Simulation summary

Crystal  Space group  System  measured  Method  Remark  Surface energy γ [J m⁻²]
V (vanadium)  Pm-3n  (001) surface plane, 8.9 Å thin film  V (bcc, Im-3m): mean surface energy = 2.5 J/m²  LDA  doubtful: it includes the strain energy of another functional's geometry  2.9
SrMgPt2Si2  P-3m1  (11-20) surface plane, 8.5 Å thin film  -  TM  doubtful: it includes the strain energy of another functional's geometry  1.2
Sc6RuGa2  P-62m  (10-10) surface plane, 6.6 Å thin film  -  r2SCAN+SOC  doubtful: it includes the strain energy of another functional's geometry  1.4
ScCuIn  P63/mmc  (11-20) surface, 4.5 Å film  -  HSE06  doubtful: it includes the strain energy of another functional's geometry  1.3
CoNi4Al5  C2/m  (110) surface, 7.6 Å film  -  r2SCAN+rVV10  -  2.3
SrInP  P4/nmm  (100) surface, 8.6 Å film  -  TM  doubtful: it includes the strain energy of another functional's geometry  0.8
ordered Hf0.5Zr0.5NbSi  I4mm  (100) surface plane, 3.8 Å thin film  -  vdW-DF3-opt1  doubtful: it includes the strain energy of another functional's geometry  2.5
BeTl2SiTe4  I-42m  (100) surface plane, 12.5 Å thin film  -  HISS+SOC  doubtful: it includes the strain energy of another functional's geometry  0.2
InAl2NP2  Imm2  (100) surface plane, 5.6 Å thin film  -  r2SCAN+D4  -  1.2
Rh3Co7  Amm2  (010) surface plane, 12.8 Å thin film  -  SevenNet-l3i5 (machine-learned potential)  -  2.1
ordered Hg0.4Zn0.6Se0.8Te0.2  R3m  (010) surface plane, 6.3 Å thin film  -  rev-vdW-DF2  doubtful: it includes the strain energy of another functional's geometry  0.3
ordered Cs0.5K0.5C  Pnma  (010) surface plane, 11.7 Å thin film  -  r2SCAN  -  0.3
Ag2GeTe3  Imm2  (100) surface, 8.9 Å film  -  HSE06  doubtful: it includes the strain energy of another functional's geometry  0.2
CsRbZn2P2  P-3m1  (11-20) surface, 10.2 Å film  -  r2SCAN+D3(BJ)-ATM  -  0.5
CoNi2Ga6  P-3m1  (10-10) surface plane, 3.5 Å thin film  -  PBEsol  -  1.5
Ni2CuAl4  Amm2  (010) surface, 5.5 Å film  -  r2SCAN  doubtful: the cells may differ in a second way, such as a distortion that only some of them made, so their differences needn't come from the stated change  1.8
ThRhSb  F-43m  (110) surface, 4.7 Å film  -  PBEsol  -  1.2
ordered Mg0.8Cd0.2Te  R3m  (11-20) surface plane, 9.1 Å thin film  -  PET-MAD-S 1.6 (machine-learned potential)  -  0.4
Y2IrIn  P4/mmm  (110) surface plane, 4.9 Å thin film  -  HSE06  doubtful: it includes the strain energy of another functional's geometry  1.0
Ba4GeBr4  C2/m  (010) surface plane, 9.5 Å thin film  -  rev-vdW-DF2  doubtful: it includes the strain energy of another functional's geometry  0.4
K2CuIrH6  P-3m1  (11-20) surface, 5.6 Å film  -  HSE06  -  0.3
Ti3Sb  I4/mcm  (101) surface plane, 11.6 Å thin film  -  PBEsol  -  1.7
lacunar spinel Ti4GaS8  -  (001) surface plane, 9.8 Å thin film  -  r2SCAN  -  0.3
TaMo  P4mm  (110) surface plane, 9.0 Å thin film  -  r2SCAN  -  2.9
CsSnSb  P63mc  (11-20) surface plane, 6.7 Å thin film  -  PET-OMat-S (machine-learned potential)  -  0.2
Hf5MoRu4  P4/mmm  (110) surface plane, 4.5 Å thin film  -  HSE06  doubtful: it includes the strain energy of another functional's geometry  2.4
MnCo4Ni4  I4/mmm  (100) surface plane, 7.4 Å thin film  -  PBEsol  -  2.8
V2CoPd  P4/mmm  (110) surface plane, 7.4 Å thin film  -  MS-PBEl  doubtful: it includes the strain energy of another functional's geometry  2.5
Zr4Cu3  I4/mmm  (110) surface plane, 11.4 Å thin film  -  MACE-MPA-0 (machine-learned potential)  -  1.5
Fe3B2  P4/mbm  (101) surface plane, 7.5 Å thin film  -  LDA  doubtful: it includes the strain energy of another functional's geometry  3.6
CoNiAs  Pnma  (010) surface plane, 7.0 Å thin film  -  r2SCAN+rVV10  -  2.0
ZrNi2Sn  P63/mmc  (10-10) surface plane, 7.3 Å thin film  -  PBEsol  -  2.3